Computed values

[revPBE] rhombohedral thallium bismuth telluride(11-20) (R-3m), slab thickness = 11.2 Å: calculated band gap = 0.0 eV